Calculations on Be4Zn4S5Se3 (No. 160) with r²SCAN yield a formation energy of -1.0 eV per atom. Calculations on AlFeB2O6 (No. 148) with r²SCAN (remark: not the ground state) yield a lowest optical phonon at the zone centre (negative if imaginary) of 239.5 cm⁻¹.